crystal	symmetry	theory	effective mass of electrons [mₑ]
CrWI6	R3	r²SCAN+rVV10	2.86